Q: What does r²SCAN+rVV10 give for the reaction O-H* + SiMe3(NMe2) + NH3 → O-SiMe3* + HNMe2 + NH3 (first ligand exchange) on hydroxylated α-cristobalite SiO2(101) with 4.9 single silanols per nm² (1.63 nm² surface cell) (remark: this method missed its lab check on barriers; the saddle covers only part of the step)?
A: The forward reaction barrier from the adsorbed state is 0.83 eV, the ΔE_TS with reactants at infinite separation as reference is -0.82 eV, the backward barrier from the adsorbed products is 1.39 eV and the energetic span δE, max(E_j − E_i) with state j after state i, desorption included is 1.29 eV.

Q: What does RPBE//r²SCAN+rVV10 give for the reaction GeH4(g) + H* → GeH3* + H2(g) (exchange with a surface group; the two bonds swap partners) at a surface Si atom on H-passivated Si(001)-(2×1) with −3.0% biaxial in-plane strain (2.22 nm² surface cell) (remark: not checked against measurements; a lower path may exist)?
A: The forward reaction barrier from the adsorbed state is 2.68 eV, the ΔE_TS with reactants at infinite separation as reference is 2.85 eV, the backward barrier from the adsorbed products is 2.87 eV and the energetic span δE, max(E_j − E_i) with state j after state i, desorption included is 2.85 eV.

Q: What does ωB97M-V//r²SCAN+rVV10 give for the reaction O-H* + SiMe3(NEt2) → O-SiMe3* + HNEt2 (SiMe3(NEt2) = (diethylamino)trimethylsilane) on OH-terminated amorphous Al2O3 (7.2 OH nm⁻²) (1.11 nm² supercell) (remark: r2SCAN+rVV10 missed its lab check on barriers; one patch of a glass that a learned potential made; the slab has a lower form)?
A: The transition-state energy relative to the adsorbed state is 0.84 eV and the ΔE‡ relative to the separated reactants is -0.28 eV.

Task: estimate the rev-vdW-DF2//r²SCAN+rVV10 result for the reaction H* + H* → H2(g) (recombinative desorption; both atoms leave one Si atom) with both atoms from the first of two neighbouring top atoms that aren't dimerised (SiH-H and SiH-H) on H-covered Ge(001)-2×1, with its top layer of Si (2.56 nm² surface cell) (remark: r2SCAN+rVV10 missed its lab check on barriers; the saddle covers only part of the step).
Answer: barrier height 1.86 eV and backward barrier from the adsorbed products 0.44 eV